amorphous HfO2 on amorphous InGaZn4O7, In atom (bonded to 5 O at 2.11 to 2.20 Å; 5.0 Å from the defect's centre; 2.9 Å into the amorphous InGaZn4O7 from the interface) at an O vacancy with added 2 H (charge +4; 2.0 Å into the amorphous InGaZn4O7 from the interface) in a stack; r²SCAN ΔSCF on HSE06 geometries (remark: atoms' shifts narrowly missed their lab check; one small model of the interface; includes a wider rearrangement of the stack; the passivant doesn't stay bonded at the defect); core-level In 3d binding-energy shift (relative to the same atom without the defect) 0.80 eV
amorphous indium zinc oxide with an atomic In:Zn ratio of 5:1, In atom (with a share of the trapped electrons; neighbours O at 2.06, 2.08, 2.19 and 2.52 Å; nearest metal In at 2.77 Å; 2.0 Å from the defect) at an O vacancy holding one H (charge -1; as H on metal; the missing O was bonded to 4 In; nearest metals In at 1.9 Å, In at 2.0 Å, In at 2.3 Å, In at 2.9 Å and Zn at 3.7 Å); LAK ΔSCF on r²SCAN geometries (remark: not checked against measurements; a learned potential made the glass; it may ionize in a larger cell; metals trap two of the electrons, and in HSE06 such forms are almost never as stable as charge +1; without the cell's charged background, about 0.2 eV higher per unit of positive charge); core-level In 3d binding-energy shift (relative to its element's mean in the defect-free film) -0.77 eV